Simulation summary

Task: estimate the B3LYP result for a freestanding sheet of manganese zinc chloride (MnZnCl4) (space group #12) (1 layer).
Answer: theoretical band gap Eg 4.55 eV

Q: What does PBE0@PBE give for magnesium zinc oxide (MgZnO2) (space group #115)?
A: The theoretical band gap Eg is 4.49 eV.
In experiments on Mg0.5Zn0.5O (alloy), the band gap is 4.5 eV (film).